Q: What does GGA-PBE give for YGaAlN3 (Cm) (-1.5% uniaxial strain along [001])?
A: The unit-cell edge length a is 5.887 angstrom, the lattice parameter b is 10.30 angstrom, the cell length c is 5.151 angstrom, the mass per unit volume is 4.841 g/cc, the mean nearest-neighbour distance is 1.978 angstrom and the minimum first-shell distance around N is 1.889 angstrom.

Task: estimate the GGA-PBE result for cubic O3SrZr (Pm-3m).
Answer: unit-cell edge length a 4.175 angstrom, mass per unit volume 5.176 g/cc, mean nearest-neighbour distance 2.260 angstrom and shortest Zr nearest-neighbor distance 2.087 angstrom
When it is measured, a = 4.154 Å (cubic perovskite, high-temperature phase, stable above 1360 K) and the density is 5.48 g/cm³ (cubic, theoretical (X-ray) density).

Task: estimate the r²SCAN result for Cd3Cu2MgO6 (P3m1) (+0.8% isotropic strain within the (0001) plane).
Answer: unit-cell edge length a 3.591 angstrom, cell length c 14.69 angstrom, mass per unit volume 5.918 g/cc, mean nearest-neighbour distance 2.052 angstrom, minimum first-shell distance around Cu 1.863 angstrom and longest Cu bond length in the first coordination shell 2.133 angstrom

Q: What does PBE+U give for Co2Ga2O8Si (C2/m)?
A: The unit-cell edge length a is 11.94 angstrom, the lattice parameter b is 2.936 angstrom, the cell length c is 9.286 angstrom and the β (conventional cell) is 126.1 degrees.

Q: What does GGA-PBE give for AsInPt5 (P4/mmm)?
A: The unit-cell edge length a is 4.059 angstrom, the cell length c is 7.152 angstrom, the mass per unit volume is 16.42 g/cc and the mean nearest-neighbour distance is 2.639 angstrom.
As measured, it has a = 3.997, c = 7.055 Å (tetragonal).

Task: estimate the GGA-PBE result for VTaSe4 (Cmmm).
Answer: unit-cell edge length a 8.665 angstrom, lattice parameter b 8.858 angstrom, cell length c 3.572 angstrom, mass per unit volume 6.636 g/cc, mean nearest-neighbour distance 2.515 angstrom and minimum first-shell distance around V 2.477 angstrom

Task: estimate the GGA-PBE result for AsHf3V6W4 (P63/mmc).
Answer: unit-cell edge length a 8.377 angstrom and cell length c 7.978 angstrom

Q: What does GGA-PBEsol give for a sheet of PbI2?
A: The unit-cell edge length a is 4.535 angstrom, the mean nearest-neighbour distance is 3.213 angstrom and the thickness d from the bottommost to the topmost atom is 3.726 angstrom.

Task: estimate the GGA-PBE result for NaNdS2 (R-3m) (-0.5% isotropic strain within the (0001) plane).
Answer: unit-cell edge length a 4.110 angstrom, cell length c 19.97 angstrom, mass per unit volume 3.946 g/cc, mean nearest-neighbour distance 2.862 angstrom, minimum first-shell distance around Nd 2.823 angstrom and longest Nd bond length in the first coordination shell 2.823 angstrom
Measurements on unstrained NaNdS2 (α-NaFeO2 type, R-3m) find a = 4.1, c = 19.9 Å (X-ray diffraction).

Task: estimate the GGA-PBE result for HfTiNi2Sn2 (Pmn21) (+1.5% biaxial strain in the (100) plane).
Answer: unit-cell edge length a 4.227 angstrom, lattice parameter b 8.661 angstrom, cell length c 6.139 angstrom, mass per unit volume 8.587 g/cc, mean nearest-neighbour distance 2.604 angstrom and minimum first-shell distance around Hf 2.621 angstrom

Q: What does GGA-PBEsol give for HfO6Pb2Ti (Amm2)?
A: The unit-cell edge length a is 4.017 angstrom, the lattice parameter b is 7.986 angstrom, the cell length c is 8.303 angstrom, the mass per unit volume is 9.186 g/cc, the mean nearest-neighbour distance is 2.036 angstrom and the shortest Pb nearest-neighbor distance is 2.444 angstrom.

Q: What does GGA-PBE give for rocksalt CTa (Fm-3m)?
A: The unit-cell edge length a is 4.479 angstrom, the mass per unit volume is 14.26 g/cc and the mean nearest-neighbour distance is 2.240 angstrom.
In experiments on it, a = 4.45 Å and the density is 14.3 g/cm³ (face-centred cubic).